First-principles data

Boltzmann equation in the hybrid HSE06 run on MoGeAs (No. 12), temperature: 300 (remark: without scattering by electrons; metallic, and in good metals electrons carry most of the heat; the lattice part leaves out scattering by electrons, so may be too high) finished: κ_l,avg (HSE06, T = 300 K) = 17.7 W/m-K, HSE06-BTE phonon thermal conductivity at 300 K, minimised over all directions = 14.82 W/m-K, max/min LTC anisotropy at 300 K (DFT-HSE06 + BTE) = 1.29